## ferroelectric orthorhombic HfO2 (space group Pca21) with 1.56% of the anion sites occupied by Se, stress-free, Hf32O63Se cell, uniform polarization reversal with oxygen crossing the cation planes, through Pbcm
DFT-PBEsol results
remark: the same calculation in r2SCAN+rVV10 missed its lab check; real films switch at far lower fields
intrinsic coercive field for forward switching, from the steepest slope of the energy path: 16.0 MV/cm
ideal coercive field from the steepest point of the switching energy profile, backward: 16.0 MV/cm

## polar orthorhombic ZrO2 with Ce substituting for 12.5% of the cations, (111) film at 0% biaxial strain, one quasi-random Zr28Ce4O64 cell, uniform polarization reversal with the polar and spacer layers swapping roles
r2SCAN+rVV10 results
remark: this method missed its lab check; real films switch at far lower fields
intrinsic coercive field for forward switching, from the steepest slope of the energy path: 7.0 MV/cm
ideal coercive field from the steepest point of the switching energy profile, backward: 6.1 MV/cm